Simulation summary

Calculations on Sc3GeTe2(010) in C2/c (t_film = 12.0 Å) with SOGGA yield a work function Φ of 3.57 eV.
Calculations on Bi_Te in a sheet of WTe2 (substitution level 1/24) with PBEsol yield a work function Φ of 4.70 eV.
With PBEsol, we obtain for Co substituting for Pd in a sheet of PdF4 (1 in 4) (remark: doubtful) a work function Φ of 8.96 eV.
Calculations on Bi_Te (site 1 of 3) in a sheet of WMoSeTe3 (substitution level 1/18) with HSE06 (remark: doubtful: the k-mesh, or the interpolation on it, may be too coarse) yield a work function Φ of 5.17 eV.
Calculations on Pt2Pd3Zn2(100) in C2/m (t_film = 8.7 Å) with mBEEF yield a work function Φ of 4.80 eV.
Calculations on the (11-20) surface of Ti4InBiN2 in P-6m2 (4.8 Å film) with PBEsol yield a work function Φ of 3.83 eV.
With r2SCAN+SOC, we obtain for the (010) surface of HfNb2P in Cmcm (9.8 Å film) a work function Φ of 3.78 eV.
With LDA, we obtain for CsCo2S2(100) in I4/mmm (t_film = 7.4 Å) a work function Φ of 3.53 eV.
With HSE06, we obtain for Ta_Zr in a sheet of HfZrSnSe6 (substitution level 1/4) a work function Φ of 5.55 eV.
Calculations on a (001) film of Mg2Sc2Zr (about 11 Å thick (on the ordered crystal's own axes), with Ag for the outermost Mg) with HSE06 yield a work function Φ of 3.86 eV.
Calculations on the (100) surface of Ni5Sn in Cmmm (3.7 Å film) with r²SCAN (remark: doubtful) yield a work function Φ of 4.67 eV.
With PBEsol, we obtain for a slab cut parallel to the (100) plane of NbPd8 (around 8 Å thick, {110} surface in the parent cubic setting) a work function Φ of 4.87 eV.
Calculations on Heusler ZrNi2Ga(110) (t_film = 10.7 Å) with PBEsol yield a work function Φ of 3.94 eV.
Calculations on InSnSe3(001) in P-1 (t_film = 21.6 Å) with HSE06 yield a work function Φ of 5.35 eV.
Calculations on La2GaTe(001) in Cmcm (t_film = 13.1 Å) with r2SCAN+SOC yield a work function Φ of 2.72 eV.
With SOGGA, we obtain for Ti3WNi2(101) in P4/mmm (t_film = 11.7 Å) a work function Φ of 4.12 eV.